Ce2FeRuSi2 (space group P-4m2)
functional: MACE-MPA-0 (machine-learned potential)
polycrystalline shear modulus in the Voigt-Reuss-Hill approximation: 28.11 GPa
aggregate Young's modulus Y (VRH): 72.98 GPa
elastic modulus C11: 154.1 GPa
elastic modulus C12: 72.20 GPa
elastic modulus C13: 25.90 GPa
elastic modulus C33: 62.71 GPa

RuNi5 (space group Amm2)
functional: MACE-MPA-0 (machine-learned potential)
polycrystalline shear modulus in the Voigt-Reuss-Hill approximation: 93.47 GPa
aggregate Young's modulus Y (VRH): 245.3 GPa
VRH Poisson's ratio: 0.312
vL (polycrystal): 5.998 km s⁻¹
transverse acoustic velocity vT in polycrystalline form: 3.135 km s⁻¹
θD from elastic constants: 462.8 K

Pt-Ni compound Pt7Ni (space group I4/mmm, #139)
functional: EAM (force field)
remark: not the ground state
polycrystalline shear modulus in the Voigt-Reuss-Hill approximation: 73.93 GPa
aggregate Young's modulus Y (VRH): 203.9 GPa
Γ-point frequency of the computational cell's topmost phonon branch: 189.5 1/cm
VRH Poisson's ratio: 0.379
vL (polycrystal): 4.313 km s⁻¹
transverse acoustic velocity vT in polycrystalline form: 1.902 km s⁻¹

Ba4Al (space group I4/m)
functional: PET-OMAD-S (machine-learned potential)
polycrystalline shear modulus in the Voigt-Reuss-Hill approximation: 7.20 GPa
aggregate Young's modulus Y (VRH): 17.30 GPa
elastic modulus C11: 14.26 GPa
elastic modulus C12: 6.29 GPa
elastic modulus C13: 5.27 GPa
elastic modulus C33: 27.18 GPa

Hf-Pd-Ni-Al compound HfPdNiAl (space group P-3m1, #164)
functional: SevenNet-0 (machine-learned potential)
polycrystalline shear modulus in the Voigt-Reuss-Hill approximation: 37.33 GPa
aggregate Young's modulus Y (VRH): 103.8 GPa
elastic modulus C11: 200.2 GPa
elastic modulus C12: 129.0 GPa
elastic modulus C13: 130.4 GPa
elastic modulus C33: 242.7 GPa

La-Ga compound La4Ga3 (space group R-3, #148)
functional: PET-OMAD-S (machine-learned potential)
polycrystalline shear modulus in the Voigt-Reuss-Hill approximation: 17.69 GPa
aggregate Young's modulus Y (VRH): 47.78 GPa
elastic modulus C11: 82.44 GPa
elastic modulus C12: 45.55 GPa
elastic modulus C13: 31.24 GPa
elastic modulus C33: 98.43 GPa

PbRhF6 (space group R-3)
functional: SevenNet-l3i5 (machine-learned potential)
polycrystalline shear modulus in the Voigt-Reuss-Hill approximation: 11.46 GPa
aggregate Young's modulus Y (VRH): 28.44 GPa
elastic modulus C11: 28.42 GPa
elastic modulus C12: 4.53 GPa
elastic modulus C13: 17.30 GPa
elastic modulus C33: 45.42 GPa

SrHOI (space group C2/m, #12), on the lattice of SrHOBr
functional: SevenNet-l3i5 (machine-learned potential)
polycrystalline shear modulus in the Voigt-Reuss-Hill approximation: 5.20 GPa
aggregate Young's modulus Y (VRH): 14.92 GPa
VRH Poisson's ratio: 0.435
vL (polycrystal): 3.179 km s⁻¹
transverse acoustic velocity vT in polycrystalline form: 1.080 km s⁻¹
θD from elastic constants: 131.4 K

Zn3Hg2SeTe4 (space group R3m, #160)
functional: Stillinger-Weber (force field)
polycrystalline shear modulus in the Voigt-Reuss-Hill approximation: 17.71 GPa
aggregate Young's modulus Y (VRH): 47.45 GPa
elastic modulus C11: 71.57 GPa
elastic modulus C12: 36.80 GPa
elastic modulus C13: 36.34 GPa
elastic modulus C33: 81.94 GPa

Ga4AlAs3Sb2 (space group Imm2, #44)
functional: SevenNet-0+D3(BJ) (machine-learned potential)
polycrystalline shear modulus in the Voigt-Reuss-Hill approximation: 20.89 GPa
aggregate Young's modulus Y (VRH): 55.79 GPa
VRH Poisson's ratio: 0.335
estimated Vickers hardness (empirical correlation): 3.155 GPa
vL (polycrystal): 4.046 km s⁻¹
transverse acoustic velocity vT in polycrystalline form: 2.014 km s⁻¹

Zr-Sn compound Zr2Sn (space group P6_3/mmc, #194)
functional: SevenNet-0 (machine-learned potential)
polycrystalline shear modulus in the Voigt-Reuss-Hill approximation: 18.96 GPa
aggregate Young's modulus Y (VRH): 53.68 GPa
elastic modulus C11: 136.0 GPa
elastic modulus C12: 110.5 GPa
elastic modulus C13: 71.17 GPa
elastic modulus C33: 175.3 GPa

AlBP2 (space group R3m, #160)
functional: PBEsol
polycrystalline shear modulus in the Voigt-Reuss-Hill approximation: 66.25 GPa
aggregate Young's modulus Y (VRH): 165.4 GPa
elastic modulus C11: 198.7 GPa
elastic modulus C12: 49.93 GPa
elastic modulus C13: 54.76 GPa

hafnium germanate (space group I-4m2, #119), on the lattice of TiGeO4
functional: r²SCAN
polycrystalline shear modulus in the Voigt-Reuss-Hill approximation: 40.02 GPa
aggregate Young's modulus Y (VRH): 114.9 GPa
elastic modulus C11: 508.6 GPa
elastic modulus C12: 208.2 GPa
elastic modulus C13: 240.8 GPa

tritin tetroxide (space group Pbam, #55)
functional: MACE-MPA-0 (machine-learned potential)
polycrystalline shear modulus in the Voigt-Reuss-Hill approximation: 23.50 GPa
aggregate Young's modulus Y (VRH): 60.25 GPa
VRH Poisson's ratio: 0.282
vL (polycrystal): 3.605 km s⁻¹
transverse acoustic velocity vT in polycrystalline form: 1.987 km s⁻¹
θD from elastic constants: 257.7 K

cadmium bismuth oxide CdBi2O6 (space group P-31m, #162)
functional: PET-OMat-S (machine-learned potential)
polycrystalline shear modulus in the Voigt-Reuss-Hill approximation: 34.50 GPa
aggregate Young's modulus Y (VRH): 91.66 GPa
elastic modulus C11: 181.8 GPa
elastic modulus C12: 101.7 GPa
elastic modulus C13: 52.72 GPa
elastic modulus C33: 94.84 GPa

SnAu2F8 (space group P-1)
functional: SevenNet-l3i5+D3(BJ) (machine-learned potential)
polycrystalline shear modulus in the Voigt-Reuss-Hill approximation: 7.14 GPa
aggregate Young's modulus Y (VRH): 19.27 GPa
VRH Poisson's ratio: 0.350

Ag2ZnSnS2Te2 (space group P1, #1)
functional: MACE-MPA-0 (machine-learned potential)
polycrystalline shear modulus in the Voigt-Reuss-Hill approximation: 6.88 GPa
aggregate Young's modulus Y (VRH): 19.28 GPa
Γ-point frequency of the computational cell's topmost phonon branch: 294.5 1/cm
energy relative to the ordered Fmm2 structure: 59.52 meV per atom
VRH Poisson's ratio: 0.401
vL (polycrystal): 2.816 km s⁻¹

Mo-Ru compound Mo2Ru3 (space group P3m1, #156)
functional: PET-OMAD-S (machine-learned potential)
polycrystalline shear modulus in the Voigt-Reuss-Hill approximation: 34.46 GPa
aggregate Young's modulus Y (VRH): 99.39 GPa
elastic modulus C11: 409.5 GPa
elastic modulus C12: 265.6 GPa
elastic modulus C13: 182.8 GPa
elastic modulus C33: 497.6 GPa

gadolinium nickel germanide GdNiGe (space group P6_3/mmc, #194)
functional: PET-OMat-S (machine-learned potential)
remark: doubtful: it relaxed to a cell whose proportions differ from the given one's by over 8%
polycrystalline shear modulus in the Voigt-Reuss-Hill approximation: 27.23 GPa
aggregate Young's modulus Y (VRH): 73.50 GPa
elastic modulus C11: 137.4 GPa
elastic modulus C12: 86.35 GPa
elastic modulus C13: 67.88 GPa
elastic modulus C33: 75.80 GPa

chromium indium phosphide Cr6InP (space group Pm-3, #200), on the lattice of Cr6AlP
functional: SevenNet-l3i5 (machine-learned potential)
polycrystalline shear modulus in the Voigt-Reuss-Hill approximation: 82.63 GPa
aggregate Young's modulus Y (VRH): 231.4 GPa
elastic modulus C11: 585.5 GPa
elastic modulus C12: 288.5 GPa
elastic modulus C44: 54.61 GPa
VRH Poisson's ratio: 0.401

Ru-Ni-Cu-Al compound RuNiCu3Al5 (space group P4mm, #99)
functional: PBEsol
remark: doubtful
polycrystalline shear modulus in the Voigt-Reuss-Hill approximation: 79.37 GPa
aggregate Young's modulus Y (VRH): 203.3 GPa
elastic modulus C11: 220.3 GPa
elastic modulus C33: 220.9 GPa
VRH Poisson's ratio: 0.280
vL (polycrystal): 6.411 km s⁻¹

Lu-Ag compound LuAg4 (space group I4/m, #87)
functional: PET-OMAD-S (machine-learned potential)
polycrystalline shear modulus in the Voigt-Reuss-Hill approximation: 25.82 GPa
aggregate Young's modulus Y (VRH): 70.60 GPa
elastic modulus C11: 119.8 GPa
elastic modulus C12: 57.88 GPa
elastic modulus C13: 86.78 GPa
elastic modulus C33: 94.59 GPa

manganese mercury selenide MnHg3Se4 (space group P-43m, #215)
functional: MACE-MPA-0 (machine-learned potential)
polycrystalline shear modulus in the Voigt-Reuss-Hill approximation: 11.95 GPa
aggregate Young's modulus Y (VRH): 32.65 GPa
elastic modulus C11: 48.97 GPa
elastic modulus C12: 36.34 GPa
elastic modulus C44: 18.30 GPa
VRH Poisson's ratio: 0.366

Sr2AuSb (space group Fm-3m)
functional: PET-OMat-S (machine-learned potential)
polycrystalline shear modulus in the Voigt-Reuss-Hill approximation: 20.60 GPa
aggregate Young's modulus Y (VRH): 52.23 GPa
elastic modulus C11: 76.14 GPa
elastic modulus C12: 18.13 GPa
elastic modulus C44: 16.34 GPa
VRH Poisson's ratio: 0.268